Calculated properties

Crystal  Symmetry  System  Functional  Result
alpha-quartz SiO2  P3221  +2.4% biaxial strain in the (10-10) plane, other dimensions held  rigid-ion Morse (force field)  energy difference ΔE with respect to the unstrained lattice 4.593 meV per atom; average of the two in-plane principal stresses (tension taken as positive) 2.282 GPa
AgCuIn2  Pmm2  at 4 GPa  DFT (PBEsol)  volume per atom 17.8 Å3/atom